Calculated properties

orthorhombic InAl4Sb5 (indium aluminum antimonide) (Imm2); DFT (PBEsol); longitudinal speed of sound in a polycrystal: 4.375 km/s; transverse speed of sound in a polycrystal: 2.437 km/s; elastic Debye temperature: 259.6 K